{"compound": "In2Al3P4Sb", "space_group": "R3m", "system": "+2% biaxial strain in the (11-20) plane, other dimensions held", "method": "r2SCAN meta-GGA", "softest optical mode frequency at q = 0 (negative if unstable) [cm-1]": 44.50}
{"compound": "L12 MnNi₃", "space_group": "Pm-3m, No. 221", "system": "uniaxial strain ∥ [001]: -2%", "method": "PET-OMat-S (machine-learned potential)", "softest optical mode frequency at q = 0 (negative if unstable) [cm-1]": 204.2}
{"compound": "InGa₃Te₂Se₂", "space_group": "R3m, No. 160", "method": "HSE06+D3(BJ)", "softest optical mode frequency at q = 0 (negative if unstable) [cm-1]": 23.76}
{"compound": "YVN₂", "space_group": "P6₃/mmc, No. 194", "method": "optB88-vdW", "softest optical mode frequency at q = 0 (negative if unstable) [cm-1]": 100.1}
{"compound": "SnSb₂Te₄", "space_group": "R-3m, No. 166", "method": "rVV10", "softest optical mode frequency at q = 0 (negative if unstable) [cm-1]": 33.36}
{"compound": "Co₃Si", "space_group": "P6₃/mmc, No. 194", "system": "uniaxial strain ∥ [0001]: +1.2%", "method": "r2SCAN meta-GGA", "softest optical mode frequency at q = 0 (negative if unstable) [cm-1]": 55.13}
{"compound": "Cu₂CdPbSe₂Te₂", "space_group": "Fmm2, No. 42", "system": "external pressure of 2 GPa", "method": "DFT (PBEsol)", "softest optical mode frequency at q = 0 (negative if unstable) [cm-1]": 36.49}
{"compound": "Ca₆Se₃O₂", "space_group": "C2/m, No. 12", "system": "(001) in-plane biaxial strain of +0.5%", "method": "r2SCAN meta-GGA", "softest optical mode frequency at q = 0 (negative if unstable) [cm-1]": 61.31}
{"compound": "Cr3Si-type V₃As", "method": "BEEF-vdW", "softest optical mode frequency at q = 0 (negative if unstable) [cm-1]": 151.3}
{"compound": "beta-CoGa", "system": "sheared by +4.5% between the [001] and [110] axes", "method": "optB88-vdW", "softest optical mode frequency at q = 0 (negative if unstable) [cm-1]": 198.3}
{"compound": "Sr₂CuO₂F₂", "space_group": "I4/mmm, No. 139", "method": "r2SCAN meta-GGA", "softest optical mode frequency at q = 0 (negative if unstable) [cm-1]": 125.1}
{"compound": "WTiMo₂Te₈", "space_group": "Pmm2, No. 25", "system": "external pressure of 2 GPa", "method": "rVV10", "softest optical mode frequency at q = 0 (negative if unstable) [cm-1]": 27.64}